Calculated properties

At the rev-vdW-DF2 level, Rh(CH2CHCHCH2)Cp adsorbed on Rh(211) precovered with 7.9 O per nm² (cell cross-section 1.78 nm^2) shows a shortest bond between an Rh atom of the adsorbate and an Rh atom of the surface of 2.59 Å, a closest C(ads)–Rh(surf) contact of 2.14 Å, a longest intra-adsorbate C-C bond length of 1.49 Å and a length of the longest Rh-C bond within the adsorbed species of 2.33 Å.